Calculations on Hg3 Mg2 S5 (I$\bar{4}$m2) with PBEsol yield a formation energy of -0.66 eV/atom. With SCAN, we obtain for PbHgSe2 (R-3m) (remark: doubtful: it includes the strain energy of another functional's geometry) a formation energy of -0.28 eV/atom. Calculations on Mn2CoAl2B2 (Cmmm) with RPA@PBEsol (remark: doubtful: it includes the strain energy of another functional's geometry) yield a formation energy of -0.45 eV/atom. Calculations on Ni3Sb2 (Ibam) with HSE06 yield a formation energy of -0.20 eV/atom. Calculations on Cd1 Pb3 Se2 Te2 (R3m) with PBEsol yield a formation energy of -0.42 eV/atom. Calculations on Hf1 Te2 (P6$_{3}$mc) with MACE-MPA-0 (machine-learned potential) (remark: doubtful: it includes the strain energy of another functional's geometry) yield a formation energy of -0.85 eV/atom. With PET-OMat-S (machine-learned potential), we obtain for Cr1 Cu6 Mn1 (P4/mmm) (remark: not the ground state) a formation energy of 0.16 eV/atom. Calculations on Co1 Rh1 Ta1 Zn1 (F$\bar{4}$3m) with BLYP (remark: doubtful: it includes the strain energy of another functional's geometry) yield a formation energy of -0.26 eV/atom. With PBEsol, we obtain for Al8 Ni1 Ta2 Ti1 (Fmmm) (Fmmm chemical order, 100% hetero-pairs) a formation energy of -0.27 eV/atom. Calculations on NbBAsO (P4/nmm) with HSE06 (remark: doubtful: it includes the strain energy of another functional's geometry) yield a formation energy of -0.20 eV/atom. With BEEF-vdW, we obtain for Ni1 Si3 Ti1 (Cmmm) a formation energy of -0.37 eV/atom. Calculations on Ir1 La1 Pd1 Sb2 (P4/nmm) with SCAN (remark: doubtful: it includes the strain energy of another functional's geometry) yield a formation energy of -0.97 eV/atom. With LDA, we obtain for Bi1 K1 Na1 Rb1 (P6$_{3}$mc) a formation energy of -0.44 eV/atom. Calculations on Pt7 Rh2 (Fmmm) with HSE06 yield a formation energy of 0.00 eV/atom. Calculations on Hf1 S4 Sr2 (Pbam) with PET-OMAD-S (machine-learned potential) yield a formation energy of -1.95 eV/atom. Calculations on Hf1 N1 Zr2 (Immm) with PET-OMat-S (machine-learned potential) yield a formation energy of -0.94 eV/atom. With TM, we obtain for Co1 Ge1 Ti1 (P6$_{3}$/mmc) a formation energy of -0.64 eV/atom. Calculations on AuRh7 (Fm-3m) with r²SCAN yield a formation energy of 0.12 eV/atom. With SevenNet-l3i5 (machine-learned potential), we obtain for Al1 Bi1 O3 (Pcca) a formation energy of -2.09 eV/atom. With PBEsol, we obtain for Ca1 Cu2 Si2 (I4/mmm) a formation energy of -0.44 eV/atom. Calculations on yuanjiangite (SnAu) with LDA (remark: doubtful: it includes the strain energy of another functional's geometry) yield a formation energy of -0.21 eV/atom. In experiments on SnAu (P63/mmc), the formation enthalpy is -30.5 kJ/mol, or -0.158 eV/atom (hexagonal, 298 K). With AM05, we obtain for InAlW2O8 (P-3m1) a formation energy of -2.15 eV/atom. With r²SCAN, we obtain for Hf2TiSiC4 (P3m1) (P3m1 order with 10% unlike pairs) a formation energy of -0.36 eV/atom. With SG4, we obtain for Ag4 Al1 Mg3 (I4/mmm) a formation energy of -0.22 eV/atom. Calculations on H1 Ho1 Se1 (P$\bar{6}$m2) with BEEF-vdW (remark: not the ground state) yield a formation energy of -1.19 eV/atom. Calculations on C4 O1 Zr5 (Immm) with OFR2 yield a formation energy of -1.44 eV/atom. With LDA, we obtain for Cu2 Hg1 S2 Se2 Sn1 (Ama2) (remark: doubtful: it includes the strain energy of another functional's geometry) a formation energy of -0.26 eV/atom. Calculations on Pd5 Sb1 Sc1 (P4/mmm) with PBEsol+SOC yield a formation energy of -0.69 eV/atom. Calculations on CaZn2Si2 (I4/mmm) with PBEsol yield a formation energy of -0.32 eV/atom. With PET-OMat-S (machine-learned potential), we obtain for TiIrCo4 (F-43m) a formation energy of -0.24 eV/atom. With PBEsol, we obtain for Al2 C1 N1 Y6 (P4/mmm) a formation energy of -0.75 eV/atom. Calculations on Ag3 Ni1 Pt4 (P3m1) with MS-B86bl (remark: doubtful: it includes the strain energy of another functional's geometry) yield a formation energy of 0.06 eV/atom.